Calculated properties

r²SCAN gives θ-Al2O3 in C2/m an electron density-of-states effective mass of 0.40 mₑ, a density of states effective mass of holes m_dh of 4.16 mₑ, a smallest splitting between the lowest and next conduction bands near the conduction band minimum of 2.56 eV, an electron effective mass in the lightest direction of 0.39 mₑ, a maximum directional electron effective mass of 0.41 mₑ and an energy of the lowest opposite-spin conduction state above the conduction band minimum of 0.00 eV. r2SCAN+rVV10, without spin-orbit coupling, at 300 K gives Ni2Zr3S6 in R3 an electron density-of-states effective mass of 2.76 mₑ and a density of states effective mass of holes m_dh of 0.69 mₑ. r²SCAN gives MgZn4InAlO8 in R3m an electron density-of-states effective mass of 0.31 mₑ, a density of states effective mass of holes m_dh of 3.31 mₑ, a smallest splitting between the lowest and next conduction bands near the conduction band minimum of 0.78 eV, an electron effective mass in the lightest direction of 0.27 mₑ, a maximum directional electron effective mass of 0.51 mₑ and an energy of the lowest opposite-spin conduction state above the conduction band minimum of 0.00 eV. r2SCAN+rVV10, without spin-orbit coupling, at 300 K gives LiH in Fm-3m an electron density-of-states effective mass of 1.04 mₑ and a density of states effective mass of holes m_dh of 2.96 mₑ. a calculation of effective masses (r2SCAN on HSE06's structure, without spin-orbit coupling) gives TaSbO5 in Cc an electron density-of-states effective mass of 0.71 mₑ, a density of states effective mass of holes m_dh of 6.59 mₑ, an average effective mass of holes of 6.03 mₑ, a smallest splitting between the lowest and next conduction bands near the conduction band minimum of 0.55 eV, an electron effective mass in the lightest direction of 0.54 mₑ and a maximum directional electron effective mass of 1.12 mₑ. r2SCAN+U predicts that Pb2CoMnO6 in R3 has an electron density-of-states effective mass of 0.82 mₑ, a density of states effective mass of holes m_dh of 6.60 mₑ, a smallest splitting between the lowest and next conduction bands near the conduction band minimum of 1.83 eV, an electron effective mass in the lightest direction of 0.93 mₑ, a maximum directional electron effective mass of 3.00 mₑ and an energy of the lowest opposite-spin conduction state above the conduction band minimum of 0.22 eV. r²SCAN predicts that Ge2Si2IBr in P2/m has an electron density-of-states effective mass of 0.50 mₑ, a density of states effective mass of holes m_dh of 0.73 mₑ, a smallest splitting between the lowest and next conduction bands near the conduction band minimum of 0.11 eV, an electron effective mass in the lightest direction of 0.10 mₑ, an energy of the lowest opposite-spin conduction state above the conduction band minimum of 0.00 eV and a splitting between the lowest and next conduction bands at the conduction band minimum of 0.19 eV. r2SCAN+rVV10 gives BeGa2S4 in I-4 an electron density-of-states effective mass of 1.28 mₑ, a density of states effective mass of holes m_dh of 2.51 mₑ, a smallest splitting between the lowest and next conduction bands near the conduction band minimum of 0.01 eV, an electron effective mass in the lightest direction of 0.55 mₑ, a maximum directional electron effective mass of 1.55 mₑ and an energy of the lowest opposite-spin conduction state above the conduction band minimum of 0.00 eV. r²SCAN predicts that Mg4HfN4 in I-4 has an electron density-of-states effective mass of 0.42 mₑ, a density of states effective mass of holes m_dh of 15.36 mₑ, a smallest splitting between the lowest and next conduction bands near the conduction band minimum of 3.06 eV, an electron effective mass in the lightest direction of 0.41 mₑ, a maximum directional electron effective mass of 0.43 mₑ and an energy of the lowest opposite-spin conduction state above the conduction band minimum of 0.00 eV. a calculation of effective masses (r2SCAN on HSE06's structure, without spin-orbit coupling) gives Li2GaGeO3N in Ama2 an electron density-of-states effective mass of 0.37 mₑ, a density of states effective mass of holes m_dh of 4.26 mₑ, an average effective mass of holes of 3.09 mₑ, a smallest splitting between the lowest and next conduction bands near the conduction band minimum of 2.78 eV, an electron effective mass in the lightest direction of 0.35 mₑ and a maximum directional electron effective mass of 0.40 mₑ. a calculation of effective masses (r2SCAN on HSE06's structure, without spin-orbit coupling) predicts that SnP2O7 in P212121 has an electron density-of-states effective mass of 0.53 mₑ, a density of states effective mass of holes m_dh of 5.94 mₑ, an average effective mass of holes of 5.85 mₑ, a smallest splitting between the lowest and next conduction bands near the conduction band minimum of 1.32 eV, an electron effective mass in the lightest direction of 0.51 mₑ and a maximum directional electron effective mass of 0.57 mₑ. r2SCAN+rVV10, without spin-orbit coupling, at 300 K predicts that Hf3OS5 in P21/m has an electron density-of-states effective mass of 1.88 mₑ and a density of states effective mass of holes m_dh of 2.11 mₑ. r2SCAN+rVV10, without spin-orbit coupling, at 300 K gives MgGa2SiAs4 in I-4 an electron density-of-states effective mass of 0.18 mₑ and a density of states effective mass of holes m_dh of 1.15 mₑ. r²SCAN predicts that Ca3Sc2Ge3O12 garnet has an electron density-of-states effective mass of 0.47 mₑ, a density of states effective mass of holes m_dh of 5.21 mₑ, a smallest splitting between the lowest and next conduction bands near the conduction band minimum of 1.07 eV, an electron effective mass in the lightest direction of 0.48 mₑ, a maximum directional electron effective mass of 0.48 mₑ and an energy of the lowest opposite-spin conduction state above the conduction band minimum of 0.00 eV. r2SCAN, without spin-orbit coupling, at 300 K predicts that BiTa3O10 in Pmm2 has an electron density-of-states effective mass of 1.24 mₑ and a density of states effective mass of holes m_dh of 3.95 mₑ. r²SCAN predicts that Mg4TiN4 in P-1 has an electron density-of-states effective mass of 0.52 mₑ, a density of states effective mass of holes m_dh of 4.94 mₑ, a smallest splitting between the lowest and next conduction bands near the conduction band minimum of 0.71 eV, an electron effective mass in the lightest direction of 0.36 mₑ, a maximum directional electron effective mass of 0.94 mₑ and an energy of the lowest opposite-spin conduction state above the conduction band minimum of 0.00 eV. r²SCAN gives Li4TeO5 in I4/m an electron density-of-states effective mass of 0.72 mₑ, a density of states effective mass of holes m_dh of 13.28 mₑ, an electron effective mass in the lightest direction of 0.65 mₑ, a maximum directional electron effective mass of 0.79 mₑ, an energy of the lowest opposite-spin conduction state above the conduction band minimum of 0.00 eV and a minimum splitting between the top two valence bands near the VBM of 0.03 eV. r2SCAN+rVV10, without spin-orbit coupling, at 300 K predicts that Hf4GeSe9 in R-3m has an electron density-of-states effective mass of 0.31 mₑ and a density of states effective mass of holes m_dh of 1.64 mₑ. r²SCAN gives LiSrYH4F2 in I4mm an electron density-of-states effective mass of 2.11 mₑ, a density of states effective mass of holes m_dh of 1.32 mₑ, a smallest splitting between the lowest and next conduction bands near the conduction band minimum of 0.83 eV, an electron effective mass in the lightest direction of 0.59 mₑ, an energy of the lowest opposite-spin conduction state above the conduction band minimum of 0.00 eV and a splitting between the lowest and next conduction bands at the conduction band minimum of 0.83 eV. r2SCAN+rVV10 predicts that BiHfSbO4S in P21/c has an electron density-of-states effective mass of 0.35 mₑ, a density of states effective mass of holes m_dh of 3.74 mₑ, a smallest splitting between the lowest and next conduction bands near the conduction band minimum of 0.25 eV, an electron effective mass in the lightest direction of 0.25 mₑ, a maximum directional electron effective mass of 0.87 mₑ and an energy of the lowest opposite-spin conduction state above the conduction band minimum of 0.00 eV. r²SCAN predicts that Ag2ZnSiO4 in Pc has an electron density-of-states effective mass of 0.35 mₑ, a density of states effective mass of holes m_dh of 12.73 mₑ, a smallest splitting between the lowest and next conduction bands near the conduction band minimum of 3.27 eV, an electron effective mass in the lightest direction of 0.31 mₑ, a maximum directional electron effective mass of 0.42 mₑ and an energy of the lowest opposite-spin conduction state above the conduction band minimum of 0.00 eV. r2SCAN+rVV10, without spin-orbit coupling, at 300 K gives NaBiSe2 in C2/c an electron density-of-states effective mass of 1.30 mₑ and a density of states effective mass of holes m_dh of 0.61 mₑ. r²SCAN predicts that BaAg2GeS4 in I-42m has an electron density-of-states effective mass of 0.24 mₑ, a density of states effective mass of holes m_dh of 0.59 mₑ, a smallest splitting between the lowest and next conduction bands near the conduction band minimum of 1.94 eV, an electron effective mass in the lightest direction of 0.21 mₑ, a maximum directional electron effective mass of 0.34 mₑ and an energy of the lowest opposite-spin conduction state above the conduction band minimum of 0.00 eV. r²SCAN predicts that SrY2H4O2 in I4/mmm has an electron density-of-states effective mass of 2.26 mₑ, a density of states effective mass of holes m_dh of 0.43 mₑ, a smallest splitting between the lowest and next conduction bands near the conduction band minimum of 1.19 eV, an electron effective mass in the lightest direction of 0.67 mₑ, an energy of the lowest opposite-spin conduction state above the conduction band minimum of 0.00 eV and a splitting between the lowest and next conduction bands at the conduction band minimum of 1.19 eV.